{"compound": "gaseous Ba(OH)2", "method": "PBE0-D3(BJ)", "Ba-O distance (centre to ligand) [Å]": 2.255, "intrinsic atomic orbital charge on the central Ba [e]": 1.96, "Bader charge on the central Ba [e]": 1.61}